First-principles data

Within r2SCAN+rVV10, Cr adatom on free-standing 1L 1H-WS<sub>2</sub> with a V_W + 3V_S defect complex of adjacent sites, cut from the upper face (TS for passing through the sheet) is found to have an energy required to deform the sheet of 1.46 eV.
A Ga atom (bonded to 5 O; 2.41 Å from the defect) at interstitial H (charge +1; as a hydroxyl; nearest metals Ga at 2.4 Å, In at 2.5 Å, In at 2.7 Å, In at 2.9 Å and In at 3.0 Å) in InGaZnO<sub>4</sub> (amorphous) was studied in DFT (r2SCAN) (remark: not checked against measurements; a learned potential made the glass; without the cell's charged background, about 0.2 eV higher per unit of positive charge; with the core hole its sign may differ), where its Ga 1s XPS binding energy shift (initial-state approximation) referenced to the mean of all Ga sites in the defect-free film equals 0.32 eV and its initial-state gallium 1s core-electron binding energy minus that of the same atom without the defect equals 0.20 eV.
Within ωB97X-D3(BJ), gaseous SiF2ClI⁻ (doublet, anion of: chlorodifluoroiodosilane) is found to have a smallest angle between Si–F and Si–I bonds at the same Si atom of 96 ° and a widest angle at silicon between Si–F and Si–I bonds of 97 °.
Within DFT (r2SCAN), a Zn atom (bonded to 4 O; 1.74 Å from the defect) at an O vacancy (charge +2; the missing O was bonded to 1 In, 1 Ga and 2 Zn; nearest metals Zn at 1.7 Å, Zn at 2.1 Å, Ga at 2.3 Å, In at 2.7 Å and Zn at 3.1 Å) in amorphous 1:1:4 indium-gallium-zinc oxide (remark: not checked against measurements; a learned potential made the glass; without the cell's charged background, about 0.2 eV higher per unit of positive charge; with the core hole its sign may differ) is found to have a Zn 1s XPS binding energy shift (initial-state approximation) referenced to the mean of all Zn sites in the defect-free film of 0.52 eV and an initial-state zinc 1s core-electron binding energy minus that of the same atom without the defect of 0.30 eV.
AuAl<sub>2</sub> (Fm-3m) (C1 (fluorite) structure, fully relaxed tensile deformation in the [100] direction) was studied in RPBE (remark: past the first instability in r2SCAN), where its true stress in tension at 32.5% strain equals 15.6 GPa, its true stress in tension at 35% strain equals 15.7 GPa, its true stress in tension at 37.5% strain equals 15.6 GPa, its true stress in tension at 40% strain equals 15.4 GPa and its true stress in tension at 42.5% strain equals 14.9 GPa.
Within LAK on r2SCAN geometries, an H atom (of a hydroxyl; nearest O at 0.967 and 2.61 Å; its O has Zn at 2.14 Å (which has 5 O), In at 2.18 Å (6 O), In at 2.37 Å (6 O)) at interstitial H (charge +1; as a hydroxyl; nearest metals Zn at 2.5 Å, Zn at 2.6 Å, In at 2.7 Å, In at 2.8 Å and Ga at 2.9 Å) in amorphous 1:1:2 indium-gallium-zinc oxide (remark: such values missed their lab check, which had only other elements; a learned potential made the glass; includes a lasting rearrangement of the glass) is found to have a quadrupolar coupling C_Q(²H) of 0.302 MHz and an EFG tensor asymmetry of 0.03.
An In atom (bonded to 5 O; 3.98 Å from the defect) at an O vacancy (charge +2; the missing O was bonded to 2 In and 1 Zn; nearest metals Zn at 2.0 Å, In at 2.3 Å, In at 2.6 Å, Ga at 3.2 Å and Zn at 3.3 Å) in amorphous 3:1:2 indium-gallium-zinc oxide was studied in LAK on r2SCAN geometries (remark: such values missed their lab check, which had only other elements; a learned potential made the glass), where its ¹¹⁵In NQCC (C_Q) equals 174 MHz.
Bis(ethylcyclopentadienyl)ruthenium adsorbed on a full inhibitor layer of butylphosphonic acid (bound by BuPO3H2 + OH* → PC4H10O3* + H2O; 1.4 per nm²) on amorphous WO<sub>3</sub> with an OH density of 4.1 nm⁻², as a model of native W oxide (10 Pa gas pressure, 1.46 nm² cell) was studied in transition-state theory on optB88-vdW//r2SCAN+rVV10 (remark: not checked against measurements; its electronic state is in doubt; one patch of a glass that a learned potential made; with estimated vibrations), where its log10 of the equilibrium fractional coverage of the molecular (non-dissociated) precursor state at 250 °C, ignoring its reactions equals -2.3.